Task: estimate the LAK on r2SCAN geometries result for an O atom (bonded to 3 In and 1 Ga; 3.15 Å from the defect) at an O vacancy (charge +2; the missing O was bonded to 2 In and 2 Ga; nearest metals In at 2.1 Å, Ga at 2.2 Å, In at 2.2 Å, Ga at 2.5 Å and Ga at 3.7 Å) in a-In-Ga-O (cation ratio In:Ga = 2:1) (remark: such values missed their lab check; a learned potential made the glass).
Answer: ¹⁷O quadrupole coupling C_Q (eQV_zz/h) 1.87 MHz

Task: estimate the ωB97X-D3(BJ) result for the homogeneous gas reaction in which HfHI3 and SiH4 swap ligands to yield HfH2I2 and SiH3I.
Answer: newly formed Hf–H bond distance in product 1 1.83 angstrom, Mayer bond index for the Hf-H bond formed in the first product 0.98, charge on Hf in the first product from Hirshfeld population analysis 0.55 e, Si-I distance (new bond, second product) 2.42 angstrom, Mayer bond order (MBO) of the newly formed Si–I bond in the second product 1.14 and net charge on Si in the second product from Hirshfeld population analysis 0.28 e

Q: What does HSE06 give for Nb_{Hf}–Si_{Hf} in monoclinic HfO2 (P2_1/c, No. 14) (charge -1, spin 1, about C1 symmetry, nucleus: Hf with 7 O at 2.04 to 2.27 Å, 3.3 Å from the atom with the most spin) (remark: hardly checked against measurements for such a metal; the isotropic part lacks core polarization)?
A: The ¹⁷⁷Hf A-tensor eigenvalue of smallest magnitude is 3.57 MHz, the hafnium-177 hyperfine interaction tensor eigenvalue with the middle absolute value is 3.90 MHz and the ¹⁷⁷Hf principal hyperfine coupling constant (largest in magnitude) is 4.21 MHz.

Task: estimate the PBEsol ΔSCF on HSE06 geometries result for an N atom (bonded to 2 Al at 1.83 to 2.02 Å and 2 Ga at 1.90 Å; 4.6 Å from the defect's centre; 1.3 Å into the Al0.25Ga0.75N from the interface at the N face (000-1) of Al0.25Ga0.75N) at an N vacancy (charge 0; spin moment 1 μB; 5.8 Å into the Al0.25Ga0.75N from the interface at the N face (000-1) of Al0.25Ga0.75N) in a stack of Si3N4 on the polar faces of Al0.25Ga0.75N (remark: atoms' shifts narrowly missed their lab check; one small model of the interface; the mean of any spin-split line).
Answer: N 1s core-level shift relative to the same atom in the defect-free structure 0.81 eV

Task: estimate the PBEsol result for the band of the antisymmetric Sn-Cl stretch of Cl bonded to Sn (2 modes per cell) at the reacting site after the step SnCl4(g) → SnCl3* + Cl* (at two bonded surface atoms (bare Si and bare Si)) on otherwise H-covered Si(110) (1.3 nm² cell) (remark: the product may have lower forms).
Answer: harmonic freq. (intensity-weighted avg.) 345 cm^-1

Task: estimate the r2SCAN on r2SCAN+rVV10 geometries result for a Ru atom (bonded to 4 O) of intact adsorbed RuO4 on TiN(111), with a full layer of NH in the places of the next N (coverage 1.08 per nm²) (remark: an idealized termination; a bond of the surface opens).
Answer: ground-state partial charge on Ru from Bader analysis 1.83 e, Bader charge on core-ionised Ru, counting the hole's positive charge 1.38 e and increase in the adsorbate's Bader electron population with the core hole (an overestimate of the charge transfer) 1.11

Q: What does BEEF-vdW on rev-vdW-DF2 geometries give for an ordered monolayer of the phosphonic acid C10H6F17O3P (R-PO(OH)2 → RPO3H* + ½ H2, R = 1H,1H,2H,2H-perfluorodecyl) on clean Ir(111) (molecular coverage 2.62 nm⁻², 1 per periodic cell) (remark: not checked against measurements)?
A: The work function Φ of the uncoated substrate is 5.72 eV.

Q: What does PBE0-D3(BJ)/SMD//B3LYP-D4 with no outer waters give for the aqueous conversion of [Ni(C3H4N2)2(OH)(H2O)3]⁺ (octahedral, triplet, ligand bound by 2 ring N, protonated at ring N ×2) to [Ni(C3H3N2)(C3H4N2)(H2O)4]⁺ (octahedral, triplet, ligand bound by 2 ring N, protonated at ring N) (balanced by liquid water; ligand, in any protonation state: pyrazole) (remark: not checked against measurements)?
A: The standard Gibbs energy change at 25 °C is -4.0 kJ/mol.